crystal, space group, theory, remark, result
trigonal barium yttrium nickel phosphide BaYNi2P2, P-3m1, r2SCAN, -, mean Bader basin volume (Ba) 25.4 Å³; mean Bader basin volume (Y) 14.4 Å³; mean Bader basin volume (Ni) 15.7 Å³; mean Bader basin volume (P) 22.3 Å³
monoclinic neodymium magnesium germanide Nd4Mg7Ge6, C2/m, r2SCAN, "metallic, and in good metals electrons carry most of the heat", bulk over shear modulus 1.37; longitudinal sound speed 5.01 km/s; transverse sound speed 3.05 km/s; mean sound speed 3.37 km/s; Debye temperature 353 K; minimum lattice thermal conductivity 0.77 W/(m K)
hexagonal calcium magnesium aluminum oxide CaMg2Al6O12, P-6, r2SCAN, -, mean Bader basin volume (Ca) 11.2 Å³; mean Bader basin volume (Mg) 4.5 Å³; mean Bader basin volume (Al) 3.2 Å³; mean Bader basin volume (O) 12.2 Å³
rhombohedral potassium thallium rhodium bromide K2TlRhBr6, R-3, r²SCAN+rVV10, -, mean Bader basin volume (K) 23.7 Å³; mean Bader basin volume (Tl) 30.3 Å³; mean Bader basin volume (Rh) 14.7 Å³; mean Bader basin volume (Br) 37.7 Å³
trigonal lanthanum rhodium germanide La2RhGe6, P-3m1, r2SCAN, -, colour CIELAB (L*) 82; colour CIELAB (a*) -2; colour CIELAB (b*) 1; colour CIELAB (C*) 2
rhombohedral Rh4Zn3In intermetallic, R-3m, r2SCAN, -, shear modulus 78.5 GPa; Young's modulus 207 GPa; Poisson ratio 0.32; density 10.6 g/cm³; hydrostatic bulk modulus 187 GPa; universal anisotropy index 0.50
rhombohedral rubidium holmium protactinium sulfide Rb3Ho3PaS8, R-3m, r²SCAN+rVV10, -, "sizes of spin moments without 4f moments (with spin-orbit coupling, Pa) 0.88 μB"
tetragonal Ca2Ag3Zn4In intermetallic, P-4m2, r2SCAN, -, formation energy -0.2 eV per atom
Cs2NaGaCl6, P-3m1, r²SCAN+rVV10, -, nearest neighbours (Ga–Cl) 2.39 Å; nearest neighbours (Na–Cl) 2.68 Å; nearest neighbours (Cs–Cl) 3.58 Å
orthorhombic Al8SiO14, Pmc21, r2SCAN, -, electron density of states mass 0.65 m_e; effective density of conduction states at 300 K 1.3e+19 per cm³; distance to the next conduction band 0.00 eV; hole mass 11 m_e; hole density of states mass 11 m_e; effective density of valence states at 300 K 8.9e+20 per cm³
Cs2SrNpO6, Fm-3m, r2SCAN, -, absorption of a small sphere in water (400 to 700 nm) 7.4 μm²/μm³; absorption of a small sphere in water (700 to 1350 nm) 0.71 μm²/μm³
rhombohedral magnesium titanium carbide Mg2Ti5C3, R-3m, r2SCAN, -, states at the Fermi level per eV per atom of its element (Ti 3d) 0.71; states at the Fermi level per eV per atom of its element (C 2p) 0.058
triclinic sodium lanthanum ruthenium oxide NaLaRu2O8, P1, r2SCAN, -, quadrupole coupling size (La) 49.6 MHz; highest NQR line (La) 10.5 MHz
monoclinic barium bismuth antimonide Ba3BiSb, P21/c, r²SCAN+rVV10, -, hole mass (at 2° from c) 1.2 m_e; hole mass (along b) 1.9 m_e; hole mass (at 2° from the normal to the bc plane) 7.2 m_e
monoclinic Sr2Pt6GeAs, C2/m, r2SCAN, -, states at Fermi level with spin-orbit coupling 0.36 per eV per atom
monoclinic lithium scandium aluminum sulfide Li3Sc2AlS6, C2/m, HSE06, -, calculated least direct gap 3.22 eV; calculated band gap with spin-orbit coupling 2.62 eV